Calculated properties

harmonic transition-state theory on rev-vdW-DF2 gives the reaction Ru(EtCp)(dmpd)* → Ru(CH3C(CH2)CHC(CH2)CH2)(EtCp)* + H* on Ru(10-15) (dmpd: 2,4-dimethylpentadienyl) (remark: this method missed its lab check on barriers; the barrier may be far too high, as the path may not begin at the reactant's lowest pose) a log10 of the forward rate coefficient in s⁻¹ at 200 °C of 3.0, a log10 of the forward rate coefficient in s⁻¹ at 300 °C of 4.7, a log10 of the forward rate coefficient in s⁻¹ at 400 °C of 6.0, a log10 k$_b$ (s⁻¹ per site, unit coverages) at 300 °C of -8.3 and a log₁₀ of the surface reaction probability per collision from the gas phase at 300 °C of 0.0.
harmonic transition-state theory on optB88-vdW//rev-vdW-DF2 predicts that the elementary step BH$_3$* → BH$_2$* + H* on F-covered Mo(110) with 7.1 preadsorbed F atoms per nm² (1.12 nm² cell) (remark: the same calculation in rev-vdW-DF2 missed its lab check on clean surfaces' barriers; the layer rearranges into a higher form than its reference, and a lower one may exist) has a log10 of the forward rate coefficient in s⁻¹ at 200 °C of 10.5, a log10 of the forward rate coefficient in s⁻¹ at 300 °C of 11.0, a log10 of the forward rate coefficient in s⁻¹ at 400 °C of 11.4 and a log10 k$_b$ (s⁻¹ per site, unit coverages) at 300 °C of 9.8.